First-principles data

Compound, Symmetry, Functional, Result
Co2NiAlC, P4/mmm, r²SCAN + SOC, MCA constant 0.46 MJ/m³; magnetocrystalline energy 0.074 meV per magnetic atom
Co4Ni7Rh, P-1, r²SCAN + SOC, MCA constant 0.36 MJ/m³; magnetocrystalline energy 0.027 meV per magnetic atom; μ₀H_a 0.75 T; dimensionless magnetic hardness (κ) 0.56; upper limit of the energy product 291 kJ/m³
C2CrSc, P63/mmc, r²SCAN + SOC, MCA constant 0.080 MJ/m³; magnetocrystalline energy 0.021 meV per magnetic atom
Co5Cu, Amm2, r²SCAN + SOC, MCA constant 0.028 MJ/m³; magnetocrystalline energy 0.0023 meV per magnetic atom
Co6Nb5Ta2, R-3m, r²SCAN + SOC, MCA constant 1.15 MJ/m³; magnetocrystalline energy 0.22 meV per magnetic atom
AlCoMnRh, F-43m, r²SCAN + SOC, MCA constant -0.93 MJ/m³; magnetocrystalline energy -0.15 meV per magnetic atom
lanthanum chromite, Pnma, r²SCAN + SOC, MCA constant 0.019 MJ/m³; magnetocrystalline energy 0.0070 meV per magnetic atom
CoIrGa2, P4/mmm, r²SCAN + SOC, MCA constant 4.37 MJ/m³; magnetocrystalline energy 1.4 meV per magnetic atom
Fe3GaSc2, R-3m, r²SCAN + SOC, MCA constant 0.72 MJ/m³; magnetocrystalline energy 0.14 meV per magnetic atom
C2FeY, Amm2, r²SCAN + SOC, MCA constant 0.10 MJ/m³; magnetocrystalline energy 0.032 meV per magnetic atom
YCoSi, I4/mmm, r²SCAN + SOC, MCA constant -0.10 MJ/m³; magnetocrystalline energy -0.034 meV per magnetic atom
NbV2S6, C2/m, r²SCAN + SOC, MCA constant 0.0065 MJ/m³; magnetocrystalline energy 0.0035 meV per magnetic atom
V2Ni9Rh, P4/mmm, r²SCAN + SOC, MCA constant 0.079 MJ/m³
CuAu-type NiPt, -, r²SCAN + SOC, MCA constant 3.22 MJ/m³; magnetocrystalline energy 0.53 meV per magnetic atom; μ₀H_a 14 T
CoPdTiZn, P4mm, r²SCAN + SOC, MCA constant -0.11 MJ/m³; magnetocrystalline energy -0.038 meV per magnetic atom
CaCo2Zn9, I41/amd, r²SCAN + SOC, MCA constant -0.0047 MJ/m³; magnetocrystalline energy -0.0026 meV per magnetic atom
Co2Ge2Ni, Pmma, r²SCAN + SOC, MCA constant 0.21 MJ/m³; magnetocrystalline energy 0.081 meV per magnetic atom
Co2In2PtSc5, P4/mbm, r²SCAN + SOC, MCA constant -4.17 MJ/m³; magnetocrystalline energy -2.5 meV per magnetic atom
Rb2GdYSe4, P-3m1, r²SCAN + SOC, MCA constant 0.061 MJ/m³; magnetocrystalline energy 0.093 meV per magnetic atom
Co2FeGa4Mn, C2/m, r²SCAN + SOC, MCA constant 0.15 MJ/m³; magnetocrystalline energy 0.024 meV per magnetic atom
CuFe2Rh, P4/mmm, r²SCAN + SOC, MCA constant 1.64 MJ/m³; magnetocrystalline energy 0.26 meV per magnetic atom; μ₀H_a 2.6 T; dimensionless magnetic hardness (κ) 0.89; upper limit of the energy product 518 kJ/m³
Fe2RuTa, P4mm, r²SCAN + SOC, MCA constant -1.91 MJ/m³; magnetocrystalline energy -0.33 meV per magnetic atom
GaMn3V4, Pmmm, r²SCAN + SOC, MCA constant 0.0004 MJ/m³; magnetocrystalline energy 0.00 meV per magnetic atom
LaMgCo2, Amm2, r²SCAN + SOC, MCA constant 0.058 MJ/m³; magnetocrystalline energy 0.014 meV per magnetic atom